Simulation summary

compound	symmetry	case	theory	result
alpha-Al2O3	R-3c	Si on Al's site, charge +1	PBEsol	distance from Si to O (the 3 nearest O) 1.77 Å; stretching force constant between Si and O (the 3 nearest O) 6.9 eV/Å²; distance from Si to O (the 4th to 6th nearest O) 1.88 Å; stretching force constant between Si and O (the 4th to 6th nearest O) 1.5 eV/Å²
rutile GeO2	-	substitutional Si on the Ge site (SiGe), neutral charge state	HSE06	distance from Si to O (the 4 nearest O) 1.80 Å; stretching force constant between Si and O (the 4 nearest O) 5.1 eV/Å²; distance from Si to O (the 5th to 6th nearest O) 1.85 Å; stretching force constant between Si and O (the 5th to 6th nearest O) 1.0 eV/Å²
α-Ga2O3	-	substitutional Si on the Ga site (SiGa), defect charge of +1	r2SCAN	distance from Si to O (the 3 nearest O) 1.77 Å; stretching force constant between Si and O (the 3 nearest O) 6.4 eV/Å²; distance from Si to O (the 4th to 6th nearest O) 1.90 Å; stretching force constant between Si and O (the 4th to 6th nearest O) 0.2 eV/Å²
baddeleyite-type HfO2	-	substitutional Si on the Hf site (SiHf), charge-neutral defect, Si displaced from the lattice site after relaxation	HSE06	distance from Si to O (the 4th nearest O among the neighbors of Si and of its starting site) 1.72 Å; stretching force constant between Si and O (the 4th nearest O among the neighbors of Si and of its starting site) 11.4 eV/Å²; distance from Si to O (the 5th nearest O among the neighbors of Si and of its starting site) 2.70 Å; stretching force constant between Si and O (the 5th nearest O among the neighbors of Si and of its starting site) -3.1 eV/Å²; distance from Si to O (the 6th nearest O among the neighbors of Si and of its starting site) 2.82 Å; stretching force constant between Si and O (the 6th nearest O among the neighbors of Si and of its starting site) -2.8 eV/Å²